DFT results

| compound | symmetry | case | functional | remark | result |
|---|---|---|---|---|---|
| monoclinic Y$_{5}$Ir$_{3}$ | Cc | neutral Ir vacancy (10-fold site), calculated in a cell of 32 atoms | r2SCAN meta-GGA | - | DOS near E$_{F}$ (about ±0.4 eV) 0.724 states/eV per atom |
| Y2Cu3InGa4 | P-4m2 | neutral Cu interstitial, 30-atom cell | vdW-DF3-opt2 | - | DOS near E$_{F}$ (about ±0.4 eV) 0.339 states/eV per atom |
| Rh5NiS8 | I-4m2 | neutral S vacancy (next to 4 Rh), 28-atom cell, from the pure elements | MS-PBEl | doubtful: it includes the strain energy of another functional's geometry | E$_{f}$ 2.3 eV |
| monoclinic BaTiO$_{3}$ | C2/c | (0 0 1) facet, t$_{film}$ = 11.9 Å | r2SCAN+D3(BJ)-ATM | - | surface energy σ 0.7 J/m² |
| monoclinic Ta$_{2}$Nb$_{7}$ | C2/m | Hf at the Nb position (site 1 of 4), sublattice concentration 1/28 | r2SCAN meta-GGA | - | energy of substitution 0.2 eV |
| orthorhombic Sc$_{4}$As$_{3}$Se | Cmmm | S at the Se position, sublattice concentration 1/4 | r2SCAN meta-GGA | - | a-axis length 7.718 angstrom; b lattice parameter 10.91 angstrom; unit cell dimension c 3.858 angstrom; avg. dopant–NN distance (6 neighbors) 2.715 angstrom; relative variation of the volume per atom -0.760 % |
| hexagonal TaZn$_{3}$ | P6$_{3}$/mmc | (0001) facet, t$_{film}$ = 11.1 Å | r2SCAN+SOC | - | calculated E$_{g}$ 0.0 eV |
| Pd$_{8}$In | - | (110) surface slab, roughly 12 Å in thickness, a {100} face of the cubic parent, outermost palladium substituted with copper | HSE06 hybrid DFT | - | calculated E$_{g}$ 0.0 eV |
| trigonal ordered Ga$_{0.5}$Al$_{0.5}$As | P3m1 | neutral Al vacancy (site 3 of 3), relative to the pure elements, supercell of 36 atoms | optB88-vdW | doubtful: it includes the strain energy of another functional's geometry | E$_{f}$ 3.6 eV |
| tetragonal Ni$_{6}$SiSb | P4/mmm | Bi at the Sb position, sublattice concentration 1/4 | DFT (PBEsol) | - | energy of substitution 1.3 eV |
| tetragonal HfPt$_{6}$Cu | P4/mmm | neutral antisite Cu on the Pt sublattice (next to 4 Hf and 8 Pt), relative to the pure elements, supercell of 32 atoms | HSE06 hybrid DFT | doubtful: it includes the strain energy of another functional's geometry | E$_{f}$ 0.6 eV |
| triclinic In$_{7}$P$_{2}$Sb$_{5}$ | P1 | neutral In vacancy (site 2 of 7), relative to the pure elements, supercell of 28 atoms | r2SCAN+D3(BJ)-ATM | - | E$_{f}$ 3.0 eV |
| orthorhombic Tl$_{2}$Cu$_{2}$SnSe$_{4}$ | Fmm2 | (1 1 0) facet, t$_{film}$ = 12.0 Å | DFT-LDA | - | calculated E$_{g}$ 0.5 eV |
| RbEuS2 | R-3m | P substituting for S, 1 in 14 | HSE06 hybrid DFT | doubtful: the run may have ended in a false, metastable or unconverged electronic or spin state | DOS near E$_{F}$ (about ±0.4 eV) 0.141 states/eV per atom; DOS spin polarization near E$_{F}$ 99.21 % |
| cubic Rb$_{2}$SeCl$_{6}$ | Fm-3m | W at the Se position, sublattice concentration 1/4 | HSE06 hybrid DFT | doubtful | calculated widest band gap in the vicinity of the Fermi level 1.587 eV |
| cubic ordered Ni$_{2}$Sn$_{0.5}$Si$_{0.5}$O$_{4}$ | F-43m | - | r2SCAN meta-GGA | - | polycrystalline transverse sound velocity 3.381 km/s; θ$_{D}$^el 521.3 K |